DFT results

crystal, symmetry, system, measured, functional, remark, result
Sc₂Ta₅VRu₈, I4/mmm, -, -, r2SCAN, -, D_calc 12.38 g/cm3; nearest-neighbor distance averaged over all atoms 2.704 Å; cell parameter a 6.297 Å; c 12.54 Å; average distance from V to its 8 nearest neighbors 2.733 Å; average distance from Ta to its 8 nearest neighbors 2.718 Å
YHBrI, P-3m1, -, -, LDA, -, calculated band gap Eg 3.0 eV
Hf2Ru, P4/mmm, "(110) surface, 4.5 Å film", -, PBEsol, -, surface formation energy 2.0 J/m^2
Nb2Sn3Pb, Fdd2, -, -, HSE06, -, calculated band gap Eg 0.0 eV
MgLu2TiO6, P21/c, "(010) surface, 11.1 Å film", -, HSE03, -, ionization energy 6.9 eV
CdZnS₂, Pmc2₁, "(110)-oriented surface, thickness t = 3.4 Å", -, HISS, -, E_vac − E_CBM 3.0 eV
Hf₆Fe₅Ni, C2/m, "Co incorporated on the Fe sublattice (CoFe) (site 2 of 3), 1 in every 10 substituted", -, r2SCAN, "doubtful: the cells may be in different spin or electronic states, so their differences needn't come from the stated change", cell parameter a 7.723 Å; b-axis length 13.35 Å; c 4.453 Å; average of the 8 shortest interatomic distances from the doping site 2.729 Å; volumetric strain based on volume per atom 1.989 %
LaIr₂Al₂, P4/nmm, "(100)-oriented surface, thickness t = 10.7 Å", -, r2SCAN+D3(BJ), -, electron work function 3.9 eV
MgNi2AsO6, R3, "neutral Cu interstitial, 40-atom cell", -, r2SCAN, doubtful, D(E) averaged from about 0.4 eV below to about 0.4 eV above EF 0.199 states/eV per atom; spin polarization around the Fermi energy 97.46 %; net spin magnetisation per cell 13 Bohr magnetons; maximum spin magnetic moment on a single atom 1.581 Bohr magnetons
Mg2CdS2Se, Cmc21, -, -, PET-MAD-S 1.6 (machine-learned potential), -, Hill-averaged shear modulus GH 17.98 GPa; isotropic Young's modulus in the Voigt–Reuss–Hill (VRH) scheme 48.67 GPa; Voigt-Reuss-Hill Poisson ratio ν_VRH 0.353; isotropic aggregate VP 4.815 km s⁻¹; transverse elastic wave velocity in the polycrystal 2.293 km s⁻¹; θD^el 264.0 K
SrPd₄Bi₂, -, "(001) surface slab, film thickness ~11 Å, plane indexed on the ordered lattice, As replacing the outermost Bi atoms", -, HSE03, -, D(E) averaged from about 0.2 eV below to about 0.2 eV above EF 0.467 states/eV per atom
FeAlSi, I4mm, "neutral Al vacancy (VAl), pure-element reservoirs, 27-atom supercell", -, PET-OMat-S (machine-learned potential), -, formation energy 0.7 eV
HfZr₉Ga₆O₂, P1, long dopant–dopant distance, -, LDA, -, D(E) averaged from about 0.4 eV below to about 0.4 eV above EF 0.625 states/eV per atom
MgTaRuCo, F4̄3m, "Ir incorporated on the Co sublattice (IrCo), 1 in every 8 substituted", -, HISS, -, D(E) averaged from about 0.4 eV below to about 0.4 eV above EF 0.047 states/eV per atom
WCo₈, I4/mmm, -, -, r2SCAN, -, E_form 0.1 eV atom⁻¹
BiInNi2O6, R3, "neutral Ni vacancy (site 1 of 2), 40-atom cell", -, PBEsol, -, D(E) averaged from about 0.4 eV below to about 0.4 eV above EF 0.405 states/eV per atom
α-AgGaO2, R-3m, "Au substituting for Ag, 1 in 7", "undoped AgGaO2 (α, delafossite, R-3m): band gap 2.38 eV", HSE06, -, calculated max. energy gap near EF 1.938 eV; calculated HOMO-LUMO gap 1.938 eV
SrHfIr2Al, I-4m2, "(100) surface, 8.5 Å film", -, optB88-vdW, -, electron work function 3.1 eV
InGaAl2N4, C2/m, "neutral N vacancy (next to 3 Al, 2 Ga and 1 In), 32-atom cell", -, r2SCAN, -, average outward breathing displacement of the defect's nearest neighbours 0.010 Å; max. displacement of host atoms 0.511 Å
FeCo2Pt5Ni2, P4/mmm, -, -, EAM (force field), without LO-TO splitting, highest optical phonon frequency at Γ 244 cm-1
gamma′-Co₄N, -, "Si incorporated on the Co sublattice (SiCo) (12-fold site), 1 in every 28 substituted", -, PBEsol+DMFT, -, largest persistent d-electron local moment in the paramagnet 1.760 Bohr magnetons; max. instantaneous d moment 1.928 Bohr magnetons
InGa₃PSb₃, P1, "Ge incorporated on the Sb sublattice (GeSb) (next to 3 Ga and 1 In), 1 in every 12 substituted", -, r2SCAN+D3(BJ)-ATM, doubtful: it includes the strain energy of another functional's geometry, substitution energy 0.5 eV
GdCoPbSi2, Fmm2, -, -, PBEsol+DMFT, 4f levels left out, calculated band gap Eg 0.0 eV
RuPtRh₄Co₂Al₈, P2/m, -, -, PET-OMat-S (machine-learned potential), -, E_form -0.9 eV atom⁻¹
Pd₅Ag₇Sn₃Sb, Pm, "Pb incorporated on the Ag sublattice (PbAg) (site 6 of 7), 1 in every 14 substituted", -, HSE06, -, substitution energy 0.6 eV
Y₂Ni₂Se, R3̄m, "(112̄0)-oriented surface, thickness t = 7.8 Å", -, PBEsol, -, electron work function 3.6 eV
zinc-blende CdSe, F-43m, -, CdSe (P63mc): hole mass 0.6 m_e, LDA, -, mh* (harmonic average over directions) 0.114 m_0
Ti₃Ir₂CuGaAl₂, Amm2, -, -, PBEsol, -, D(E) averaged from about 0.2 eV below to about 0.2 eV above EF 0.455 states/eV per atom; Hill-averaged shear modulus GH 92.11 GPa; isotropic Young's modulus in the Voigt–Reuss–Hill (VRH) scheme 235.7 GPa; Voigt-Reuss-Hill Poisson ratio ν_VRH 0.280; isotropic aggregate VP 5.767 km s⁻¹; transverse elastic wave velocity in the polycrystal 3.190 km s⁻¹
YScAgCu, P4mm, -, -, HSEsol, -, calculated band gap Eg 0.0 eV
TaNbN₂, P6̄2m, -, -, PET-OMat-S (machine-learned potential), -, average volume per atom 11 Å3/atom
Sr6Ru3O14, P3, "Ir substituting for Ru (site 2 of 3), 1 in 6", -, PBEsol, not the ground state; doubtful: two programs disagree under PBEsol, D(E) averaged from about 0.4 eV below to about 0.4 eV above EF 0.419 states/eV per atom; spin polarization around the Fermi energy -7.22 %; net spin magnetisation per cell 10.32 Bohr magnetons; maximum spin magnetic moment on a single atom 1.545 Bohr magnetons
Y₂Pd₂Au, P4/mbm, "(100)-oriented surface, thickness t = 7.4 Å", -, r2SCAN, -, electron work function 3.2 eV